Calculated properties

- 3C-SiC, Ag at the Si position (Ag_Si), neutral, 3 unpaired electrons: PBEsol (partly with r2SCAN force constants) + T-matrix and Boltzmann transport (remark: the same calculation in r2SCAN missed its lab check; leaves out scattering by the defect's spin or reorientation; may not be converged in the phonon mesh; rough, as it's largely extrapolated to long waves; from a small supercell, whose images affect the defect strongly) lattice part of the thermal conductivity at 300 K with 1 × 10²¹ defects per cm³ 60.9 W m-1 K-1